Calculations on Sc₄CoNi₂ in I4/mmm with r²SCAN yield a density of 4.96 g/cm³, an energy above competing phases of 28 meV/atom, a cohesive energy of 4.65 eV/atom and a states at Fermi level of 0.61 per eV per atom.